First-principles data

[r2SCAN with spin-orbit coupling, by independent particles and with the shift to HSE06's gap, at long wavelengths] Na₃Cu₃SeS₂ (Cmcm, no. 63), gap: HSE06, wavelength: 589, thickness: 500: static refractive index (independent-particle approximation with spin-orbit coupling) = 2.45, zero-frequency IPA birefringence including spin–orbit interaction = 0.478
[r2SCAN with spin-orbit coupling, by independent particles and with the shift to HSE06's gap, at long wavelengths] Ga₅As₅H₅IBr₄ (Cm, no. 8), gap: HSE06, wavelength: 589, thickness: 500: static refractive index (independent-particle approximation with spin-orbit coupling) = 2.39, zero-frequency IPA birefringence including spin–orbit interaction = 0.250